Fr4AtBr3 (space group Cmmm) by r²SCAN+rVV10 → mean electron mass 0.32 m_e